DFT results

Ta$_5$C$_6$ in No. 65; PBEsol; energy of formation -0.20 eV/atom